In<sub>2</sub>Pt<sub>2</sub>LaB (space group P4/mmm, tetragonal) / DFT-LDA / average DOS within approximately ±0.2 eV of the Fermi level: 0.640 states/eV per atom
MgCd2Sn2Se5 (space group R3m) / r²SCAN+rVV10+SOC / average DOS within approximately ±0.2 eV of the Fermi level: 0.025 states/eV per atom
InAl2 (space group R-3m) / r²SCAN+SOC / average DOS within approximately ±0.2 eV of the Fermi level: 0.352 states/eV per atom
GaCuRu (space group P4/nmm, tetragonal) / r2SCAN meta-GGA / average DOS within approximately ±0.2 eV of the Fermi level: 0.588 states/eV per atom
Sc<sub>2</sub>GeSe (space group P6<sub>3</sub>/mmc, hexagonal) / HSE06 hybrid DFT / average DOS within approximately ±0.2 eV of the Fermi level: 0.123 states/eV per atom
CuTi<sub>2</sub>ZrN (space group P4/mmm, tetragonal) / HSE06 hybrid DFT / average DOS within approximately ±0.2 eV of the Fermi level: 0.414 states/eV per atom / Hill shear modulus: 106.1 GPa / aggregate Young's modulus Y (VRH): 264.8 GPa / second-order elastic constant C<sub>11</sub>: 350.4 GPa / second-order elastic constant C<sub>12</sub>: 102.0 GPa / second-order elastic constant C<sub>13</sub>: 72.79 GPa
PtGe<sub>2</sub> (space group Fm-3m, cubic) / HSE12s / average DOS within approximately ±0.2 eV of the Fermi level: 0.332 states/eV per atom / avg. Fermi velocity v<sub>F</sub>: 8.575 10⁵ m/s / Hill shear modulus: 17.45 GPa / aggregate Young's modulus Y (VRH): 50.15 GPa / second-order elastic constant C<sub>11</sub>: 159.4 GPa / second-order elastic constant C<sub>12</sub>: 120.0 GPa
Hf2OS (space group P63/mmc) / WC / average DOS within approximately ±0.2 eV of the Fermi level: 0.362 states/eV per atom